Computed values

- triclinic WSb2Se5 (P1, no. 1): r²SCAN+rVV10 volume per atom 27 Å³/atom
- triclinic OsTe2Cl12 (P-1, no. 2): r²SCAN+rVV10 (remark: the magnetic order is undecided) total magnetic moment per atom 0.0 μB/atom
- monoclinic Ir2O3F (P2/m, no. 10): r2SCAN meta-GGA ΔE_f -1.0 eV atom⁻¹
- Li8Mn3Ge4O15 (Cm): r²SCAN+U calculated density 3.72 g/cm3, decomposition energy (negative if stable) 52 meV atom⁻¹
- monoclinic HfMo3O6 (P2_1/c, no. 14): r2SCAN meta-GGA maximum atomic magnetic moment μ_max 0.21 μ_B, μ_0M_s 0.00 T, magnitude of the spin polarization at the Fermi level 6 %
- tetragonal Mn2Pt2Al (I4/mmm, no. 139): r2SCAN meta-GGA calculated density 11.90 g/cm3, decomposition energy (negative if stable) 91 meV atom⁻¹, cohesive energy 4.99 eV atom⁻¹, electronic DOS g(E_F) 0.37 per eV per atom
- rhombohedral Li3Nb2O6 (R32, no. 155): r2SCAN meta-GGA calculated density 4.64 g/cm3, decomposition energy (negative if stable) 86 meV atom⁻¹, cohesive energy 5.76 eV atom⁻¹, electronic DOS g(E_F) 0.21 per eV per atom
- hexagonal ZrFeRu2B4 (P-6m2, no. 187): r2SCAN meta-GGA rigidity modulus 88 GPa, Young's modulus of elasticity 232 GPa
- tetragonal Li3MgMn4SiAs3 (P4mm, no. 99): r2SCAN meta-GGA total magnetic moment per atom 0.0 μB/atom
- cubic Ti2MnGa (F-43m, no. 216): r2SCAN meta-GGA calculated density 5.95 g/cm3, decomposition energy (negative if stable) -18 meV atom⁻¹, cohesive energy 4.25 eV atom⁻¹, electronic DOS g(E_F) 0.05 per eV per atom
- Sr2Y2CP2 (P4/nmm): r²SCAN+rVV10 ΔE_f -1.1 eV atom⁻¹
- rhombohedral Be3Al2C3 (R3m, no. 160): r2SCAN meta-GGA ΔE_f -0.2 eV atom⁻¹
- monoclinic CaSiAs2S6 (P2_1/c, no. 14): r2SCAN meta-GGA total magnetic moment per atom 0.0 μB/atom
- tetragonal YCuAlP (P4/nmm, no. 129): r²SCAN+rVV10 volume per atom 18 Å³/atom
- monoclinic Ge2VO6 (C2/c, no. 15): r²SCAN+U volume per atom 13 Å³/atom
- tetragonal CsF3 (I4/mcm, no. 140): r2SCAN meta-GGA calculated direct band gap 2.96 eV